DFT results

LuGaAl2S6 in R3m | DFT (PBEsol) | m_h* (harmonic average over directions): 0.629 m_0 | Voigt–Reuss–Hill shear modulus: 20.10 GPa | aggregate Young's modulus Y (VRH): 50.49 GPa | elastic stiffness constant C11: 115.7 GPa | elastic stiffness constant C12: 35.87 GPa
La2SeSCl2 in Pmn21 | optB88-vdW | m_h* (harmonic average over directions): 0.750 m_0 | energy relative to the composition-weighted average of LaSeCl and LaSCl in their Pnma forms: 5.504 meV per atom
K2AuH5 in I4mm | r2SCAN meta-GGA (remark: doubtful) | m_h* (harmonic average over directions): 1.749 m_0
BaZnOSe in Cmcm | DFT (PBEsol) | m_h* (harmonic average over directions): 0.527 m_0 | Voigt–Reuss–Hill shear modulus: 34.65 GPa | aggregate Young's modulus Y (VRH): 87.13 GPa | Poisson's ratio (Hill): 0.257 | longitudinal wave velocity of the polycrystalline aggregate: 4.167 km s⁻¹
CsRbAgCl7 in I-4m2 | DFT-LDA (remark: doubtful) | m_h* (harmonic average over directions): 0.911 m_0
Cu2CaGeTe4 in I-42m | r2SCAN meta-GGA (remark: doubtful) | m_h* (harmonic average over directions): 0.467 m_0
Pb6S5Te in C2/m | rev-vdW-DF2 (remark: doubtful) | m_h* (harmonic average over directions): 0.135 m_0
InGa2Al3As4Sb2 in Cm | r2SCAN meta-GGA | m_h* (harmonic average over directions): 0.193 m_0 | highest Γ-point phonon frequency of the simulation cell: 357.4 cm^-1 | energy relative to the composition-weighted average of In3Al3As4Sb2 and Ga3Al3As4Sb2 in their Cm forms: 0.558 meV per atom
Cs2Li4BiSb in Pmm2 | r2SCAN meta-GGA (remark: doubtful) | m_h* (harmonic average over directions): 0.340 m_0
Mg2CdZnS4 in P3m1 | DFT (PBEsol) | m_h* (harmonic average over directions): 0.571 m_0 | Voigt–Reuss–Hill shear modulus: 19.45 GPa | aggregate Young's modulus Y (VRH): 52.85 GPa | elastic stiffness constant C11: 89.15 GPa | elastic stiffness constant C12: 50.35 GPa
BaLi4As2 in R-3m | AM05 | m_h* (harmonic average over directions): 0.356 m_0
Rb2SnZn2Te4 in C2/m | DFT (PBEsol) | m_h* (harmonic average over directions): 0.554 m_0 | Voigt–Reuss–Hill shear modulus: 13.33 GPa | aggregate Young's modulus Y (VRH): 33.54 GPa | Poisson's ratio (Hill): 0.259 | longitudinal wave velocity of the polycrystalline aggregate: 2.806 km s⁻¹
Lu2BiPO6 in R3m | r2SCAN+rVV10 (remark: doubtful) | m_h* (harmonic average over directions): 5.419 m_0
PtS6F2 in C2/m | r2SCAN+rVV10 | m_h* (harmonic average over directions): 1.063 m_0
AgH2N in P-421m | r2SCAN+D3(BJ) (remark: doubtful) | m_h* (harmonic average over directions): 2.040 m_0
K2LuAlO4 in P2/m | optB88-vdW | m_h* (harmonic average over directions): 1.380 m_0
Li2MgHgF6 in R3 | SCAN+rVV10 (remark: doubtful) | m_h* (harmonic average over directions): 3.611 m_0
Rb2K2Na4Se3S in I4mm | LMBJ (remark: doubtful) | m_h* (harmonic average over directions): 2.012 m_0
Sr2Hf3O8 in C2/m | SOGGA | m_h* (harmonic average over directions): 2.430 m_0
HgBeC4N4S4 in I-4 | r2SCAN+SOC | m_h* (harmonic average over directions): 2.794 m_0
BaSrAg2P2 in P-3m1 | TASK | m_h* (harmonic average over directions): 0.157 m_0
Mg3HgS4 in P-43m | DFT (PBEsol) (remark: doubtful) | m_h* (harmonic average over directions): 0.522 m_0
KPbTlBr6 in P312 | DFT (PBEsol) (remark: doubtful) | m_h* (harmonic average over directions): 3.132 m_0
AuSbO4 in I-4 | r2SCAN meta-GGA (remark: doubtful: two programs disagree under PBEsol) | m_h* (harmonic average over directions): 2.348 m_0